First-principles data

Task: estimate the r2SCAN result for Fe substituting for Cu in Pt7Cu (Fm-3m) (1 in 4).
Answer: spin polarization near the Fermi level -5.88 % and largest local magnetic moment (spin contribution) 3.664 μB

Task: estimate the PBEsol result for a (0001)-oriented Fe6MgGe4 surface (R-3m, No. 166) (19.5 Å thick film).
Answer: magnetization M 0.88 μB/atom

Task: estimate the PBEsol result for a (101) thin film of RbIF (about 8 Å thick, orientation given in the ordered crystal's axes, with cesium in place of the outermost rubidium).
Answer: average nearest-neighbor distance 2.596 Å, geometric thickness (center to center of the outermost atoms) 6.526 Å and distance from a substituent to the closest unsubstituted atom of the slab 2.689 Å

Task: estimate the PBEsol result for a (110) thin film of CeC2 (thickness of about 10 Å, with substitution of the outermost Ce by Ca).
Answer: theoretical energy band gap 0.00 eV

Task: estimate the LDA result for the Co_Si defect in gamma-Nb5Si3 (1 out of 12).
Answer: density of states N(E) averaged over approximately E_F ± 0.4 eV 0.726 states/eV per atom

Task: estimate the PBEsol result for a (100)-oriented Lu2MgGe2 surface (P4/mbm, No. 127) (14.1 Å thick film).
Answer: surface formation energy 1.55 J m-2

Q: What does PET-MAD-S 1.6 (machine-learned potential) give for the neutral Al_I defect (next to 1 I and 4 La) in Al2La3I2 (P-1, No. 2) (vs. pure elements, 28 atoms/cell)?
A: The E_form is 3.99 eV.

Task: estimate the HSE06 result for a two-dimensional structure of SnLiBr3 (Cmc2_1, No. 36) (1L).
Answer: theoretical smallest direct gap 3.810 eV